| Compound | Symmetry | System | Theory | Remark | Result |
|---|---|---|---|---|---|
| Bi2Se2Te | - | S atom occupying a Se lattice site (S(Se)) (3-fold site) in a sheet, 7.14% S | BLYP | doubtful | ionization energy 5.12 eV |
| Ta2W3 | R-3m | (0001) surface, 13.9 Å film | r²SCAN+SOC | - | density of states within about 0.2 eV of the Fermi level 0.738 states/eV per atom |
| Pd4Au intermetallic | Immm | - | SevenNet-0 (machine-learned potential) | - | shear modulus (Hill average) 41.54 GPa; Young's modulus (Hill average) 115.0 GPa; Poisson's ratio (Hill average) 0.384; longitudinal speed of sound in a polycrystal 4.121 km/s; transverse speed of sound in a polycrystal 1.790 km/s; elastic Debye temperature 239.2 K |
| Mo3Cr4 intermetallic | I4/mmm | (110) surface, 6.3 Å film | DFT-PBEsol | - | work function 4.79 eV |
| aluminum bismuth selenide AlBiSe | - | two-dimensional crystal | DFT-r2SCAN | - | ionization energy 4.53 eV |
| strontium lanthanum ruthenium oxide SrLa2RuO6 | R-3 | neutral interstitial Li (Li(i)), 30-atom cell | DFT-HSE06 | - | largest shift of a host atom 0.689 Å |
| CdSSe2TeZn3 | Ima2 | - | DFT-HSE06 | - | volume 25.1 Å³/atom |
| lithium bismuth oxide Li3BiO4 | I-43m | - | DFT-HSE06 | - | lattice constant a 8.662 Å; density 6.006 g/cm³; mean distance to the nearest neighbour 2.002 Å; mean distance from Bi to its 6 nearest neighbours 2.111 Å |